Calculated properties

compound, symmetry, system, theory, a [Å], length of lattice vector b [Å], lattice parameter c [Å], average of the 8 shortest interatomic distances from the doping site [Å], atomic volume change ΔΩ/Ω_0 [%]
ordered PtGe0.375Si0.625, Cm, "As substituting for Si (As_Si) (next to 6 Pt and 2 Si), 20% As doping", DFT (r2SCAN), 11.46, 7.376, 8.325, 2.698, 2.193